DFT results

1. monoclinic hafnium dioxide (P2$_1$/c, no. 14), As substituting for O (AsO), O site type: 3 × Hf at mean 2.08 Å, spin polarization 0 μB at q = +5 and 1 μB at q = +4, metastable minimum used for q = +4: r²SCAN + one-dimensional multiphonon theory with HSE06 coupling (remark: it has rearranged away from the named sites; one charge is never the lowest (negative U); the host also self-traps holes; the repulsion is overstated; such values missed their lab check badly, and real capture can be far faster) direct non-radiative multiphonon capture cross-section for holes at 300 K, defect initially in charge state +4 2.1e-23 cm²
2. SiCl$_2$N(C(CH$_3$)(NCH(CH$_3$)$_2$))(CH(CH$_3$)$_2$)/NiSi(111) (Ni/Si-terminated): rev-vdW-DF2 shortest N–Si bond length between adsorbate and surface 1.90 angstrom, shortest Si–Ni bond length between adsorbate and surface 2.20 angstrom, r$_{max}$(C–C), adsorbate-internal bonds 1.54 angstrom, maximum C-N bond length within the adsorbate 1.50 angstrom, adsorbate N–Si bond length 1.86 angstrom, maximum Si-Cl bond length within the adsorbate 2.13 angstrom
3. RhTe (P63/mmc), averaged over orientations, single crystal with fully diffuse surfaces: PBEsol + a Boltzmann size-effect model (remark: not checked against measurements; its bulk resistivity comes from a calculation that missed its lab check) electrical resistivity as a 5 nm thin film at 295 K 31.1 micro-ohm cm, electrical resistivity as a 10 nm thin film at 295 K 26.0 micro-ohm cm, electrical resistivity as a 20 nm thin film at 295 K 23.5 micro-ohm cm, electrical resistivity as a 50 nm thin film at 295 K 22.1 micro-ohm cm
4. interstitial C at the asymmetric 52.2° grain boundary (3 -4 0)/(2 -11 10) (Σ75) in fcc Ir, site ranked 82 of 160 from the most stable by a learned potential, 0.9 solute atoms per nm²: DFT (r2SCAN) (remark: not checked against measurements) segregation energy vs. lowest-energy bulk site in Ir (E$_{seg}$ < 0: bound) -0.91 eV
5. clean W(110), reaction Ru(tmm)(CO)3 → C7H5O3Ru* + H* (by C-H scission; Ru(tmm)(CO)3 = tricarbonyl(trimethylenemethane)ruthenium) at a full inhibitor layer of 3-hexyne (bound by hexyne → C6H9* + ½ H2; 3.4 per nm²), less one molecule per cell,, surface cell area 1.48 nm²: rev-vdW-DF2//r²SCAN+rVV10 (remark: not checked against measurements) ΔE$_{TS}$ (vs. separated reactants) 0.05 eV, activation barrier from the adsorbed state 0.80 eV, inhibitor-induced shift in transition-state energy (inhibited minus uninhibited surface, each at its best site) 5.05 eV, ΔE, separated reactants → adsorbed products -0.80 eV
6. tetragonal La$_3$Ni$_2$B$_2$N$_3$ (I4/mmm, no. 139), r2SCAN-relaxed structure: LAK + Boltzmann transport with a constant relaxation time (remark: the same calculation in r2SCAN missed its lab check on Hall coefficients for a constant mean free path; so anisotropic that a polycrystal's value can lie far from the mean) ordinary R$_H$ at 295 K (H ∥ a, low-field limit, negative if electron-like) -5.31 ×10⁻¹⁰ m³/C, 295 K low-field ordinary Hall coefficient (B along c, electrons negative, holes positive) -1.68 ×10⁻¹⁰ m³/C, orientationally averaged weak-field ordinary Hall coefficient at 295 K -4.10 ×10⁻¹⁰ m³/C
7. anatase polymorph of TiO$_2$ with 2 Ga and 1 W incorporated substitutionally at Ti sites for every 16 formula units, lowest in energy of the arrangements tried, relaxed to σ$_{ij}$ = 0, P$\bar{4}$m2 space group, indexed on the ideal anatase cell with a ≤ b: r²SCAN+rVV10 (remark: this method missed its lab check) soft-mode frequency ω$_s$ in the a direction 259 cm⁻¹, soft-mode frequency (E ∥ b) 259 cm⁻¹, soft-mode frequency along the c axis 332 cm⁻¹, fractional soft-mode contribution to ε$_{ion}$ along a 0.52, relative weight of the soft mode in the phonon part of the permittivity (E ∥ b) 0.52, Δε$_{soft}$/ε$_{ion}$ along c 0.53
8. an interstitial H2 molecule in amorphous In-Zn oxide (In:Zn = 2:1), mean over sites beside voids: HSE06 + transition-state theory with r²SCAN prefactors (remark: a learned potential made the glass; not checked against measurements; only 4 of 8 sites gave a value) log10 rate of the lowest-barrier H$_2$ diffusion hop, in s⁻¹, charge state 0, T = 100 °C 0.3, log10 rate of the lowest-barrier H$_2$ diffusion hop, in s⁻¹, charge state 0, T = 250 °C 3.7, log10 rate of the lowest-barrier H$_2$ diffusion hop, in s⁻¹, charge state 0, T = 400 °C 5.6
9. amorphous SiO2 of low density, one CH4 molecule, at one cell's bottleneck, in a ring of 10 Si and 10 O atoms, centred 2.07 Å from the nearest atom of the undisturbed glass, closest contact H to O 2.31 Å, at the transition state: r²SCAN+rVV10 (remark: the glass is a bond-switching model) guest harm. vib. freq. (13th highest, glass fixed) 260 cm⁻¹, guest harm. vib. freq. (14th highest, glass fixed) 190 cm⁻¹
10. amorphous multicomponent oxide with In, Ga and Zn cations in a mole ratio of 1:1:2, O atom (bonded to 2 In and 1 Ga; 3.29 Å from the defect) at an O vacancy (charge +2; the missing O was bonded to 1 In, 1 Ga and 2 Zn; nearest metals Zn at 2.4 Å, Zn at 2.4 Å, Ga at 2.6 Å, Zn at 3.3 Å and Ga at 3.4 Å): DFT (r2SCAN) (remark: such values missed their lab check; a learned potential made the glass; includes a lasting rearrangement of the glass; the sign means little, as η is near 1) ¹⁷O C_Q 3.95 MHz, η (EFG) 0.95
11. SiO$_2$/Si$_{0.5}$Ge$_{0.5}$(001) stack with the Si$_{0.5}$Ge$_{0.5}$ coherently strained to silicon, mean line of the regular Ge atoms inside the Si0.5Ge0.5 in a stack: HSE06 ΔSCF (remark: one small model of the interface; the alloy is an ordered stand-in) Ge 2p XPS chemical shift relative to the free GeH$_4$ molecule (solid referred to the valence band edge of Si$_{0.5}$Ge$_{0.5}$, molecule to the vacuum level) -7.70 eV
12. SiBrI(ads) → SiBr(ads) + I(ads) on Si-terminated C54-phase TiSi$_2$(111): r²SCAN+rVV10//rev-vdW-DF2 (remark: not checked against measurements) surface reaction energy ΔE, each adsorbate in its own cell -0.10 eV
13. gas-phase reaction between MoO$_2$Br$_2$ and BH$_3$ yielding the addition product MoH(O)(BH$_2$O)Br$_2$: CCSD(T)//ωB97X-D3(BJ) (remark: not checked against measurements; its basis overbinds saddles with such heavy atoms, so the barrier is probably too low) enthalpy change at 298 K from the separated reactants to the singlet activated complex of step 2 of 2 -45.1 kJ/mol
14. hydroxylated α-Al$_2$O$_3$(0001) slab bearing 15.3 bridging OH per square nanometer of surface, band of the O-H stretch of OH bonded to two Al (the higher in wavenumber of 2 such; 2 modes per cell) at the reacting site before the step O-H* + MoOCl4 → O-MoOCl3* + HCl, 1.4 nm² surface cell: r²SCAN+rVV10 (remark: such values missed their lab check in r2SCAN+rVV10) intensity-weighted band centre (harmonic) 3865 cm⁻¹, 0→1 transition wavenumber (Morse oscillator estimate) 3678 cm⁻¹, ν̃_harm with H replaced by ²H 2813 cm⁻¹
15. pair of neutral Te and Lu atoms in vacuum, lowest-lying state found, unrestricted orbitals: scalar-relativistic ωB97M-V (remark: unlike r2SCAN's) number of spin-up minus spin-down electrons with the atoms 1 Å apart 1, number of spin-up minus spin-down electrons with the atoms 1.3 Å apart 1
16. pair of neutral Mn and Sn atoms in vacuum, pair energy minus the sum of the isolated-atom energies, lowest state found: scalar-relativistic CCSD(T) (remark: not checked against measurements) potential energy of interaction with the atoms 1.6 Å apart 13.39 eV, potential energy of interaction with the atoms 1.8 Å apart 5.398 eV, potential energy of interaction with the atoms 2 Å apart 1.635 eV, potential energy of interaction with the atoms 2.2 Å apart -0.082 eV, potential energy of interaction with the atoms 2.4 Å apart -0.800 eV